Simulation summary

Task: estimate the DFT (r2SCAN) result for AuGeLa2SiZn (space group No. 156) (superlattice with 2/2 periodicity).
Answer: crystal density 7.558 g/cm3, nearest-neighbor distance averaged over all atoms 2.744 Å, a 4.315 Å, c-axis lattice parameter 17.47 Å, average distance between Si and its 3 nearest neighbours 2.491 Å and average distance between Ge and its 3 nearest neighbours 2.497 Å